## a-SiO₂ surface at a coverage of 4.1 OH/nm², band of the O-H stretch of weakly hydrogen-bonded OH bonded to Si (one mode per cell) at the reacting site before the step O-H* + O-MoCl4* → (O)2MoCl3* + HCl (earlier: MoCl5 binds at O-H and loses Cl as HCl), 1.5 nm² cell
rev-vdW-DF2 results
remark: such values missed their lab check in r2SCAN+rVV10; one small patch, and a learned potential made the glass
harmonic wavenumber: 3618 cm-1